Calculated properties

HISS gives oxygen vacancy near the a-Al2O3/a-InGaZn4O7 interface (in the amorphous Al2O3, 0.7 Å away from interface 1) (remark: one site in one model; one charge is only metastable; includes a wider rearrangement of the stack; a lower structure may be missing; the same calculation in HSE06 missed its lab check) a (+2/+1) charge transition level above the VBM of amorphous InGaZn4O7 of 4.59 eV and a (+2/0) charge transition level above the VBM of amorphous InGaZn4O7 of 3.84 eV.

ωB97M-V/SMD//B3LYP-D4 predicts that the first intermediate formed when aqueous HF cleaves the Si-N bond of the silicon nitride model cluster Si(NHSiH3)2(NH2)-NHSiH3 (3 further explicit waters, etchant at 1 mol/L, associative path; at this point: adduct) has a Si-N Wiberg bond order (bond to the leaving group) of 0.70, a partial charge on the central Si from IAO population analysis of 1.74 e, an IAO charge on the leaving N of -1.16 e and a bond order (Wiberg) of the new Si–F linkage of 0.43.

PBEsol ΔSCF on r2SCAN+rVV10 geometries gives a surface Ru atom (bonded to 6 Al and 4 Ru, and to Al of the adsorbate; level with the adsorbate-free surface's top heavy atom) beside reacted AlMe2(OiPr) (split into C4H10AlO (on Al and Ru) and CH3 (on Ru)) on clean RuAl(110) (at a coverage of 1.00/nm²) (remark: its lab check passed, but had no case like this; other products may be lower) a ruthenium 3d5/2 core-electron binding energy shift (ΔCEBE) from the same level in the substrate of -0.12 eV.

r2SCAN+rVV10//rev-vdW-DF2 gives nitrogen adatom layer on the NiAl(110) surface exposing both aluminum and nickel (surface cell area 0.94 nm²) (remark: not checked against measurements) an average formation energy per adsorbate at a coverage of 1.1 nm⁻², relative to gas-phase N2 of -0.56 eV.

ωB97M-V//ωB97X-D3(BJ) gives the gas-phase electron-impact dissociative ionization e + Ga(OH)2 → Ga(OH)⁺ + OH + 2e (remark: not checked against measurements) a 0 K thermochemical threshold energy of 11.68 eV.

ωB97M-V/SMD//B3LYP-D4 with no outer waters gives the aqueous-phase complex formation equilibrium [Ru(H2O)6]³⁺ + H2NSO3⁻ ⇄ [Ru(H2NSO3)(H2O)5]²⁺ + H2O (ligand, in any protonation state: sulfamate) (remark: this method missed its lab check; the method's mean absolute error on like measurements is 8.1 log units) a log stability constant (log₁₀ K) at 25 °C of 9.6 and a standard molar Gibbs energy of reaction at 25 °C of -54.9 kJ/mol.

DFT (r2SCAN) predicts that an In atom (bonded to 5 O; 2.63 Å from the defect) at an O vacancy (charge +2; the missing O was bonded to 3 In; nearest metals In at 2.3 Å, In at 2.5 Å, In at 2.6 Å, In at 2.6 Å and Ga at 3.5 Å) in amorphous In-Ga oxide (In:Ga = 3:1) (remark: such values missed their lab check, which had only other elements; a learned potential made the glass) has a quadrupole coupling constant C_Q of ¹¹⁵In of 283 MHz and a quadrupolar asymmetry of 0.32.

DFT (r2SCAN) predicts that Cu-terminated θ-CuAl2(001) with a flat, clean surface (1×1 lateral periodicity) has a top interlayer relaxation Δd_12 (negative = contraction) of -7.7 %.

HSE06 on r2SCAN geometries gives Sb_i in amorphous Si3N4 (q = +2, midgap Fermi level, mean over the most stable site in each supercell) (remark: not checked against measurements; a learned potential made the glass; the guest binds to a flaw of the glass in some cells) an E_sol (ref. free Sb atom) of 1.47 eV.

r2SCAN+rVV10 predicts that Hf0.5Zr0.5O2:Er (Pca2₁, 6.25% cation-site substitution, 1.56% of O sites vacant for charge balance) (zero pressure, one Hf15Zr15Er2O63 SQS) (remark: not checked against measurements) has a lattice constant a of 5.261 Å, a b of 5.054 Å and a lattice parameter c of 5.089 Å.

DFT-PBEsol gives polar orthorhombic (Pca21) Hf0.5Zr0.5O2 with Sn on 18.8% of the cation sites (stress-free, one quasi-random Hf13Zr13Sn6O64 cell, uniform polarization reversal with the polar and spacer layers swapping roles) (remark: not checked against measurements) a polarization switching barrier of 34.0 meV per formula unit, a ΔE between final and initial polarization states, E_final − E_initial, with dopants kept on their original sites of -2.7 meV per formula unit and a P_sp (half the switching charge along c) of 45.9 μC/cm².

optB88-vdW//rev-vdW-DF2 predicts that atomic oxygen adsorbed on molybdenum (321) (remark: the same calculation in rev-vdW-DF2 missed its lab check) has a formation energy (reference species: H2O(g), H2(g)) of -1.89 eV.

LAK on r2SCAN geometries gives an O atom (bonded to 1 In and 3 Zn at 1.94 to 2.19 Å) in a-InGaZnO (In:Ga:Zn = 5:1:6) (pristine, quenched model 2) (remark: such values missed their lab check; a learned potential made the glass) a ¹⁷O quadrupolar coupling constant C_Q of -1.42 MHz.

rev-vdW-DF2 predicts that the reaction Al(N(CH3)2)(CH3)* → Al(N(CH3)2)* + CH3* on Al-terminated γ-TiAl(110) (remark: this method puts whole depositions too far uphill) has a reaction energy at infinite separation of the adsorbed species of 0.86 eV.

DFT (r2SCAN) predicts that the (311) twin boundary in rutile TiO2 (remark: not checked against measurements; may depend on the cell's size) has a work of separation relative to the crystal's relaxed free surfaces of 1.78 J/m2.

PBE0-D3(BJ) on r2SCAN+rVV10 geometries gives one Ne atom in a-C:H with 36 at.% H (modeled as C96H54) (remark: not checked against measurements; the glass is a bond-switching model) an energy barrier for permeation from the gas phase to the highest saddle point on the most favourable path through the glass, median across 5 simulation cells of 0.87 eV and a diffusion energy barrier ΔE_diff (top of the easiest pathway through the glass, with the lowest-energy site as zero), median value for 5 cells of 0.84 eV.

LAK predicts that tetragonal Ru2LaP2 (No. 139) (r²SCAN geometry) has an average carrier speed at the Fermi level of 5.47 ×10⁵ m/s.

r2SCAN on HSE06 geometries gives a vacant C site complexed with a vacant Si site in 4H-carborundum (4H polytype, charge +1, spin 3/2, on the hexagonal site of C and the hexagonal site of Si, about C3v symmetry, nucleus: Si with 3 C at 1.86 to 1.87 Å, 3.27 Å from the atom with the most spin, mean of 3 alike) (remark: a state with opposed spins is lower; not HSE06's ground state) a net spin within the atom's Voronoi cell of 0.013 electrons.

r2SCAN on r2SCAN+rVV10 geometries predicts that the reaction Si-O + HBr → Si-Br + H-O of one molecule with one Si-O bond in organosilicate glass (SiCOH) with CH2 as a quarter of its bridges (modelled as Si32C16O48H32) (at one 1.63 Å bond picked for a low transition state, with the attacked Si bonded to 3 O and 1 C, and the leaving O to 2 Si at an angle of 130° to the bond) (remark: not checked against measurements; the glass is a bond-switching model) has an initial-state energy (molecule next to the bond) referenced to the free gas and the bare glass of 0.02 eV.

one-shot HSE06 on r2SCAN+rVV10 orbitals and geometries gives a slab model of the antipolar orthorhombic Pbca HfO2 (010) surface (free-standing, 4 cation layers) (bare slab, Miller indices for a 10.0 × 5.2 × 5.0 Å cell) (remark: not checked against measurements; it may have no barrier to the lower form; only metastable; the k-mesh can miss a band edge) an ionization energy averaged over both surfaces of 9.10 eV, a depth of the conduction band minimum below the vacuum level, averaged over both faces of 3.76 eV and a calculated E_g (counting any surface states) of 5.34 eV.

optB88-vdW//rev-vdW-DF2 gives SiH2Cl2 on Rh(211) (remark: the same calculation in rev-vdW-DF2 missed its lab check) a ΔE_ads (negative for stable adsorption) of -0.92 eV and a ΔE_f (vs. HCl(g), SiH4(g), H2(g)) of -2.57 eV.

rev-vdW-DF2 gives an ordered monolayer of the sulfonic acid C12H26O3S (R-SO3H → RSO3* + H*, R = dodecyl, H* on a surface anion) on bare α-Al2O3(0001) (2.56 molecules per nm², 1 per cell) (remark: this kind of calculation missed its lab check; such changes were mostly too negative) a ΔΦ (vacuum level shift, no band bending) of -0.28 eV.

BEEF-vdW on rev-vdW-DF2 geometries gives an ordered monolayer of the alkene C8H8 (Si-H* + R-CH=CH2 → Si-CH2CH2R*, R = phenyl) on H-terminated Si(111) (one H per surface Si atom) (remark: this kind of calculation missed its lab check) a coverage Γ of lowest E per molecule (tested at 3.13, 3.91 and 5.21) of 3.91 molecules/nm².

optB88-vdW//rev-vdW-DF2 gives the CH2C(C)CC(CH)CH2 + O → CH2C(C)CC(CH)CH + OH reaction with all species adsorbed on Ru(10-15) (remark: the same calculation in rev-vdW-DF2 missed its lab check) an E_act vs. separately adsorbed reactants of 1.84 eV.

ωB97M-V//ωB97X-D3(BJ) gives the gas-phase dissociative ionization e⁻ + SiMe3(NHMe) → SiMe3⁺ + NHMe + 2 e⁻ (remark: not checked against measurements) a 0 K thermochemical threshold energy of 10.46 eV.

DFT (r2SCAN) gives P at the Si position complexed with S at the O position in α-quartz silicon(IV) oxide (No. 154) (in the q = -1 charge state) (remark: such values missed their lab check) an initial-state O 1s core-level binding energy shift relative to the pristine crystal for an atom 3.6 Å from the defect center of -1.28 eV, an initial-state O 1s ΔBE referenced to the defect-free host (1 atom, distance to defect center 3.7 Å, algebraic minimum over 2 nonequivalent sites at that distance) of -0.99 eV, an O 1s BE shift vs. defect-free bulk in the initial-state approximation (single atom 3.7 Å from the defect centre, higher-valued of 2 environments at this distance) of -0.78 eV, an initial-state O 1s core-level binding energy shift relative to the pristine crystal for an atom 3.9 Å from the defect center of -0.87 eV and an initial-state O 1s core-level binding energy shift relative to the pristine crystal for an atom 5.1 Å from the defect center of -1.17 eV.

DFT (r2SCAN) predicts that tetragonal (P42/nmc) HfO2 with Zr on 75% of the cation sites (stress-free, one quasi-random Zr24Hf8O64 cell) (remark: the same calculation in r2SCAN+rVV10 missed its lab check) has an energy referenced to the polar Pca21 structure of 43.3 meV per formula unit.

hybrid DFT (HSE06) predicts that Sn at the Al position in aluminium nitride (energetically preferred configuration in each charge state) (remark: not checked against measurements) has a lowest principal value of the elastic dipole tensor for q = -1, E_F = E_VBM (positive = expansive) of 18.0 eV, a middle eigenvalue of the elastic dipole tensor, charge state -1, E_F at the valence band maximum (positive for lattice expansion) of 19.3 eV and a maximum eigenvalue of the elastic dipole tensor P_ij for q = -1 and E_F = E_VBM (positive = expansive) of 19.3 eV.

B2GP-PLYP-D3(BJ)//ωB97X-D3(BJ) gives the gas-phase dissociative ionization e⁻ + InMe2(NMe3) → InMe2 + NMe3⁺ + 2 e⁻ (remark: not checked against measurements) a 0 K thermochemical threshold energy of 8.42 eV.

HSE06 (partly with r2SCAN force constants) + T-matrix and Boltzmann transport gives Zn at the Ga position in gallium monoarsenide (1E20 defects/cc, defect charge -1, free-carrier scattering off) (remark: the same calculation in r2SCAN missed its lab check on dopants that give free carriers; the defect's scattering is probably a little low; the change in the bonds probably reaches beyond the atoms calculated) an average phonon-defect scattering rate at 0.5 THz of 0.0037 ns⁻¹, an average phonon-defect scattering rate at 1 THz of 0.068 ns⁻¹, an average phonon-defect scattering rate at 1.5 THz of 0.59 ns⁻¹, an average phonon-defect scattering rate at 2 THz of 6.4 ns⁻¹, an average phonon-defect scattering rate at 3 THz of 12 ns⁻¹ and an average phonon-defect scattering rate at 4 THz of 0.75 ns⁻¹.

HSE06 on r2SCAN geometries gives Cu diffusing by the vacancy mechanism in hexagonal tantalum(III) nitride (No. 187) (replacing nitrogen, with a nitrogen-site vacancy as its partner) (remark: not checked against measurements; a hybrid on so coarse a k-mesh is unreliable in a metal; activation energies built on it missed their lab check) a barrier to migration parallel to the (001) plane of 3.48 eV.

r2SCAN+rVV10 gives a Si atom (bonded to 4 Br) of gaseous silicon tetrabromide (SiBr4) (isolated molecule) an internuclear distance of the silicon-bromine bond of 2.19 Å.